First-principles data

Pb$_{3}$HgTe$_{4}$ (Pm-3m) by DFT (PBEsol) (remark: doubtful: the cell and its end members may not have kept one structure) => energy of mixing from PbTe and HgTe in the Fm-3m structure 35.95 meV/atom